Calculated properties

Within LDA, the tungsten titanium molybdenum telluride W2TiMoTe8 (P1) is found to have a near-Fermi-level density of states (DOS, window half-width ≈ 0.4 eV) of 0.475 states/eV per atom.
Pd_{Sn} in NiAs-type AuSn (with 12.5% palladium) was studied in vdW-DF3-opt2, where its near-Fermi-level density of states (DOS, window half-width ≈ 0.4 eV) equals 0.400 states/eV per atom.
the V-Pd-Al compound VPd14Al (P4/mmm) was studied in MS-PBEl, where its near-Fermi-level density of states (DOS, window half-width ≈ 0.4 eV) equals 1.089 states/eV per atom.
The (100) surface of TiSiC2 (P-4m2) (14.3 Å film) was studied in HSE06, where its calculated electronic band gap equals 1.2 eV.
Within HSE06, Sb substituting for Ga in zinc-blende GaAs (F-43m) (1 in 16) (remark: doubtful: it includes the strain energy of another functional's geometry) is found to have a substitution energy E_sub of 2.9 eV.
Within r2SCAN+D3(BJ), the lead cadmium iodide Pb2CdI6 (P-31m) is found to have a hole eff. mass (directional harmonic avg.) of 0.705 m₀.
Within MACE-MPA-0 (machine-learned potential), Ni substituting for Fe (8-fold site) in Fe5Si3 (P63/mcm) (1 in 20) is found to have a substitution energy E_sub of -0.1 eV.
The (100) surface of Li2SrGeS4 (I-42m) (9.8 Å film) was studied in SOGGA, where its E_vac − E_VBM equals 6.4 eV.
NaPoSe2 (I41/amd) was studied in PBEsol, where its lowest optical-branch frequency at the BZ center (negative for an imaginary mode) equals 47.45 cm⁻¹.
PdPbF6 (R-3m) was studied in HSE12s, where its calculated electronic band gap equals 3.9 eV.
Within r2SCAN, the cesium lithium molybdenum oxide CsLiMoO4 (P63) is found to have an atomic volume of 19 Å3/atom.
Within r2SCAN, the Au-Ag compound AuAg2 (I4/mmm) is found to have a near-Fermi-level density of states (DOS, window half-width ≈ 0.4 eV) of 0.268 states/eV per atom.